crystal & symmetry & system & functional & remark & result \\
\hline
molybdenum monocarbide (MoC) & P-6m2 & solute Ni atoms, rich limits set by the pure elements or spontaneous vacancies, ignoring other compounds & PBEsol on r2SCAN geometries & not checked against measurements & equilibrium E$_{a}$ for interstitial diffusion from the ground-state site, Mo-rich 4.38 eV; equilibrium E$_{a}$ for interstitial diffusion from the ground-state site, C-rich 4.83 eV \\
atomic Rh adsorbed on Al/Rh-terminated RhAl(110) precovered with 3.0 Cl per nm² & - & 1.01 nm² cell & rev-vdW-DF2 & - & Bader charge on the adsorbate (net) -0.94 e; ΔWF on adsorption -0.19 eV; largest harmonic frequency of the adsorbed species 188 cm-1 \\
clean anatase TiO$_{2}$(101) & - & Si atom (in F3Si; bonded to 3 F, and to O of the surface) of reacted SiF4 (split into F3Si (on O and Ti) and F (on Ti)), coverage 0.86 per nm² & PBEsol ΔSCF on r2SCAN+rVV10 geometries & its lab check passed, but had no case like this; other products may be lower & binding energy E$_{b}$ of the silicon 2p3/2 level with respect to the vacuum level of the surface without adsorbates (calibrated to one measured line) 109.13 eV \\
fluorinated m-HfO$_{2}$(-111) with 18.3 F/nm² & - & ligand transfer F* + Htfac → tfac* + HF (tfac = trifluoroacetylacetonate), which hands tfac to a top Hf atom (originally bonded to 5 F and 3 O), 1.31 nm² cell & HSE06-D3(BJ)//r2SCAN+rVV10 & not checked against measurements; the starting site has a lower form; the surface is metastable, as it has a lower form & pre-reaction adsorption energy, negative for a bound state -1.03 eV; reaction energy at infinite separation of both reactants and products -0.40 eV; reaction energy before product desorption, relative to the separated reactants 0.53 eV \\
bare Ge(100), with buckled dimers (p(2×2)) & - & one impact of a neutral 25 eV Ar atom, incident along the normal, aimed at a point 0.1 Å from the highest Ge atom, on a line that passes 0.10 Å from Ge at the top and 1.87 Å from Ge 1.6 Å below the top, slab at 0 K, at the moment of the greatest force on the projectile & DFT (r2SCAN) & not checked against measurements; one trajectory, not a mean & potential energy relative to the slab at rest and the projectile at infinity 15.85 eV \\
zircon-type hafnium orthosilicate & - & Si$_\text{Hf}$-F$_\text{O}$ complex, charge +1, atom: Si with 5 O at 1.70 to 1.99 Å and 1 Si at 2.55 Å, part of the defect & HSE06 ΔSCF on r2SCAN geometries & such values missed their lab check; the frozen core may make Si's shifts 10 to 20% too large & Si 2p core-level shift (CLS) referenced to the ideal bulk crystal 2.77 eV \\
reaction of H$_{2}$O$_{2}$ with GeH(OH)(SiH$_{3}$)$_{2}$ in water to give H$_{2}$O and GeH(OOH)(SiH$_{3}$)$_{2}$ & - & undissociated molecules at 1 mol/L in pure water, no explicit solvent & LC-ωPBE-D3(BJ)/SMD//B3LYP-D4 & checked against only a few measurements & G(products) − G(reactants) at 25 °C 6.9 kJ mol⁻¹ \\
β-silicon nitride & - & S$_\text{N}$ defect, charge -3, C1 but nearly Cs symmetry & DFT (r2SCAN) & - & interatomic distance d_S–Si from the defect S, averaged over 2 adjacent Si atoms 2.240 angstrom; total magnetic moment (spin contribution) 0 μB \\
O interstitial defect in a low-density amorphous InGaZnO$_{4}$ network (4.75 g cm⁻³) & - & charge -1, with O bonded to Ga at 2.02 Å, Zn at 2.07 Å, Zn at 2.09 Å, In at 2.35 Å & DFT (r2SCAN) & a learned potential made the glass & Bader effective charge of that O -1.10 e \\
α-cristobalite SiO$_{2}$(101) surface with 4.9 single silanol groups per nm² & - & band of the bend of OH bonded to Si (mixed with the Si-O stretch of OH bonded to Si; one mode per cell) at the reacting site after the step O-HfCl3* + H2S → O-HfCl2(SH)* + HCl (earlier: HfCl4 binds at O-H and loses Cl as HCl), 1.6 nm² cell & r2SCAN+rVV10 & the product may have lower forms & fraction of the band's vibrational character from the assigned motion 68 % \\
lone Sn ad-atom on Hf(0001) & - & - & transition-state theory on PBEsol & the same calculation in r2SCAN+rVV10 missed its lab check on barriers; only a scale, as the barrier is under 3 kT & rate constant k$_{hop}$(400 °C) per path, easiest direction 9.7e+10 s⁻¹ \\
amorphous In-Ga oxide (In:Ga = 1:5) & - & O atom (bonded to 2 In and 1 Ga at 1.88 to 2.09 Å), defect-free, quenched sample 7 & DFT (r2SCAN) & such values missed their lab check; a learned potential made the glass & ¹⁷O quadrupole coupling C_Q (eQV_zz/h) 5.88 MHz; quadrupole asymmetry parameter η 0.55 \\
reaction NiCp2* → Ni(Cp)* + (Cp)* on Ni/Si-terminated NiSi(111) precovered with 2.6 N(CH3)2 per nm² & - & 1.54 nm² cell & RPBE//rev-vdW-DF2 & only an estimate, as no saddle converged; the clean surface's value is doubtful & change in transition-state energy from the clean surface, with both energies relative to the gas 1.38 eV \\
Al_Ta at the (10-11) twin boundary of WC-type TaN & - & one solute atom per 0.90 nm² & DFT (PBEsol) & not checked against measurements & Δ(2γ_int) per solute atom in the Rice-Wang model, solute at its most stable site on either fracture surface (negative = embrittling) -1.38 eV \\
monoclinic gallia & - & Ti$_\text{Ga}$ defect, charge 0, spin 1/2, on the Ga site with 6 O at a mean 2.00 Å, about Cs symmetry, nucleus: Ga with 4 O at 1.83 to 1.87 Å, 3.32 Å from the atom with the most spin & DD-PBE0 on HSE06 geometries & - & ⁶⁹Ga quadrupole coupling constant 15.8 MHz; net spin within the atom's Voronoi cell 0.000 electrons \\
otherwise H-saturated Si(110) & - & reaction SiCl4(g) → SiCl3* + Cl* (dissociative adsorption) at two top atoms that face each other across a trough (bare Si and bare Si), 1.25 nm² cell & r2SCAN+rVV10 & this method missed its lab check on barriers & forward reaction barrier from the adsorbed state 0.66 eV; E$_{TS}$ relative to separated reactants 0.34 eV; barrier for the reverse reaction 2.55 eV; max(E$_{j}$ − E$_{i}$) over all states i and later states j of the reaction path 0.66 eV \\
In-Ga-Zn oxide (amorphous, 5:1:6 metal atomic ratio) & - & 11 non-hydroxyl O atoms (those within 4 Å of the defect) at interstitial H (charge -1; as a hydroxyl; nearest metals Zn at 2.3 Å, Zn at 2.6 Å, In at 2.7 Å, In at 2.9 Å and In at 2.9 Å) & DFT (r2SCAN) & not checked against measurements; a learned potential made the glass; it may ionize in a larger cell; metals trap two of the electrons, and in HSE06 such forms are almost never as stable as charge +1; includes a lasting rearrangement of the glass; without the cell's charged background, about 0.2 eV higher per unit of positive charge & site-averaged initial-state O 1s CLBE shift relative to the same sites without the defect 0.00 eV \\
gallium(III) phosphide (GaP) & - & S$_\text{P}$-S$_\text{P}$ complex, charge +1, spin 1/2, about C2v symmetry, nucleus: P with 4 Ga at 2.35 to 2.36 Å, 9.7 Å from the atom with the most spin, mean of 4 alike & DD-PBE0 on HSE06 geometries & this charge is never the stable one & net spin within the atom's Voronoi cell 0.002 electrons \\
SrO-terminated tetragonal SrTiO$_{3}$ (001), bare before modification, with 5.0 O/nm² substituted by 2 F each & - & reaction O(surface) + 2 HF(g) → 2 F(surface) + H2O(g), 1.21 nm² cell & HSE06//r2SCAN+rVV10 & not checked against measurements; a rebuilt layer, which a real surface needn't reach & mean energy of reaction for building up this coverage from zero -2.59 eV; avg. reaction energy, initial coverage 2.5 nm⁻², final coverage as stated -2.66 eV \\
Li at the Σ3 (111)[1-10] symmetric tilt grain boundary in fcc Cu & - & one solute atom per 0.66 nm² & DFT (PBEsol) & the same calculation in r2SCAN missed its lab check & E$_{seg}$ at the most favorable segregation site, relative to a substitutional site in bulk Cu (negative if bound) -0.01 eV \\
isolated Pt adatom at the A-type step (square microfacet) of Os(0001) & - & - & transition-state theory on PBEsol with r2SCAN+rVV10's prefactor & the same calculation in r2SCAN+rVV10 missed its lab check on barriers & step-down hop rate per path at 25 °C 21000 s⁻¹; step-down hop rate per path at 100 °C 830000 s⁻¹; step-down hop rate per path at 250 °C 5.4e+07 s⁻¹; step-down hop rate per path at 400 °C 5.5e+08 s⁻¹ \\
fluorinated monoclinic ZrO2(-111), with 18.0 F per nm² & - & recoil ejection of ZrF from the surface, kick along the outward normal to the group ZrF as a whole, which has 3 Zr-O and 4 Zr-F bonds to the surface and whose Zr lies 1.80 Å below the highest atom, 1.33 nm² cell at 0 K & RPBE on r2SCAN geometries & not checked against measurements & single-point removal energy of neutral ZrF with no geometry optimization 17.54 eV \\
reaction Cu(Me-amd)* → Cu* + Me-amd* on Al-terminated θ-CuAl2(001) precovered with 21.9 Cu per nm² & - & 1.46 nm² cell, Me-amd: N,N'-dimethylacetamidinate & rev-vdW-DF2 & this method missed its lab check on clean surfaces' barriers; the surface itself rearranges; the layer rearranges into a lower form than its reference; an adsorbed state may be short-lived; the layer has a lower arrangement that the search missed; the barrier may be too high, as the path starts above the reactants' lowest state; counts from the reactant's rearranged layer; the top may be too high, as its layer is in a higher form than the reactant's; the layer is metastable & activation barrier relative to the adsorbed reactant 0.76 eV \\
atomic N coadsorbed with 9.8 preadsorbed O atoms per nm² on Ru(0001) & - & 1.02 nm² cell & RPBE//rev-vdW-DF2 & the same calculation in rev-vdW-DF2 missed its lab check on clean surfaces & formation energy relative to NH$_{3}$(g) and H$_{2}$(g) 1.35 eV; shift in adsorption energy vs. the clean surface (positive if weaker) 1.29 eV \\